formula & functional & Hirshfeld charge on the Ga in the first product [e] & N-H distance (new bond in the second product) [Å] & N-H Mayer bond order (new bond in the second product) & Hirshfeld charge on the N in the second product [e] \\
\hline
the gas-phase abstraction Ga(C2H5)3 + NH2 → Ga(CH3CH)(C2H5)2 + NH3 & ωB97X-D3(BJ) & 0.46 & 1.01 & 1.00 & -0.33 \\